CoIrBe2 in Fm-3m, (100) surface; r²SCAN; E_surf 2.46 J m-2
Ti₈O₁₃ in R3̄; r²SCAN; elongation of the Wulff polyhedron 1; ECS flatness 1.08; percentage area of the main crystallographic form in the equilibrium habit 78 %; weighted surface energy of the Wulff shape 0.83 J m-2; formation energy of a 5-nanometer particle -3.104 eV atom⁻¹; sphericity Ψ of the equilibrium particle shape 0.86
Pd₅Hg₃ in Cmmm; r²SCAN; enthalpy of formation -0.21 eV atom⁻¹
Sr₃Pt₂ in R3̄; r²SCAN; magnetization M 0.00 Bohr magnetons per atom
KMgAsO₄ in Pna2₁; TASK; theoretical offset of the lowest direct gap above the band gap from the TASK meta-GGA 0.00 eV
DyZrN₂ in R3̄m; r²SCAN (remark: 4f moments left out); magnetization M 0.00 Bohr magnetons per atom
CaB2C6 in Fmm2, (010) surface; RPBE; ΔE_OH* (RPBE) -1.40 eV; ΔE_H₂O* (RPBE) -0.86 eV; difference in adsorption energies ΔΔE_ads(OH − H₂O) at the RPBE level -0.54 eV
BiSbTe3 in R3m, interstitial O; the study of a defect in HSE06 (with r2SCAN+rVV10's lattice and size correction); defect acceptor charge transition level (CTL) relative to EV from the HSE06 hybrid functional 0.20 eV; HSE06 trap depth of the deepest defect level, relative to the nearest band edge 0.20 eV
Pd₅SnSi in P4/mmm, (112) slab; r²SCAN; adsorption energy of intact H₂S (r²SCAN) -0.88 eV
Li5Bi in P-3m1; r²SCAN; mean atomic volume 18.8 Å^3/atom
ZrZnGa₂ in P4/mmm, (212) slab; r²SCAN; electron work function 4.08 eV
ordered In₀.₁₂₅Ga₀.₈₇₅As in F4̄3m, (100) slab; r²SCAN; E_surf 0.89 J m-2
ScGeSe in R3̄m; r2SCAN+rVV10; magnetization M 0.00 Bohr magnetons per atom
HfZrN in P3̄m1; HSE06; theoretical energy gap 0.00 eV
Ti₆Co₇Ga₁₆ in I4/mmm, (110) slab; r²SCAN; electron work function 4.55 eV
B20 RhSi in P2₁3; r²SCAN; shear modulus 95 GPa; Young's modulus 253 GPa
Ni₂FeO₄ in Fd3̄m, V_O⁰ defect; r2SCAN with the RPA's correction; V_O formation energy (RPA-corrected) 2.69 eV
Ti₃Ge₂ in P4/mbm; PBEsol; shear modulus 97 GPa; Young's modulus 238 GPa
chalcopyrite MgSnP₂, (103) slab; r2SCAN+rVV10; E_surf 0.98 J m-2
InSbSe₂ in R3̄m; r2SCAN+rVV10; theoretical energy gap 0.00 eV
Pb₂OF₂ in P4₂/nmc; r2SCAN+rVV10; enthalpy of formation -2.06 eV atom⁻¹
Cu2BeGeTe4 in I-42m; HSE06; theoretical minimum direct band gap 0.42 eV; density 5.80 g/cm3; decomposition energy (negative if stable) 28 meV atom⁻¹
VNi₅Pt₆ in Cmmm; r²SCAN; mean atomic volume 13.2 Å^3/atom
KCr₃O₈ in C2/m; HSE06; largest local moment 2.37 μ_B; spontaneous magnetization 0.00 T; min(E_non-FM) − EFM -7 meV per magnetic atom
Cu₂CdSiTe₂S₂ in Fmm2; the study of doping limits (r2SCAN, against HSE06's band edges); n-type doping limit below the conduction band minimum 0.65 eV
ThRhIn in P-62m; r²SCAN; shear modulus 36 GPa; Young's modulus 97 GPa
In₂SnBr₆ in R3, (011̄5) slab; r2SCAN+rVV10; E_surf 0.24 J m-2
Sn₃O₄ in P2₁/c, Tc_Sn defect; the study of a defect (r2SCAN+rVV10, against HSE06's band edges); mid-gap defect formation energy in the most favourable chemical-potential limit 1.03 eV
Sc₃Ti₅N₈ in R3̄m, (011̄2) slab; r2SCAN+rVV10; E_surf 1.70 J m-2
CoIn₃Al₈Sb₁₂ in P1; r2SCAN+rVV10; density 4.79 g/cm3; decomposition energy (negative if stable) 88 meV atom⁻¹; cohesion energy 3.33 eV atom⁻¹; total DOS at the Fermi energy 0.17 per eV per atom
AgS2O6F2 in P21/c; r2SCAN+rVV10; elongation of the Wulff polyhedron 1.04; ECS flatness 1.3; percentage area of the main crystallographic form in the equilibrium habit 23 %; weighted surface energy of the Wulff shape 0.27 J m-2; formation energy of a 5-nanometer particle -1.317 eV atom⁻¹; sphericity Ψ of the equilibrium particle shape 0.921
MnTi₂O₆ in P4₂/mnm; r2SCAN+U; density 4.52 g/cm3; decomposition energy (negative if stable) 17 meV atom⁻¹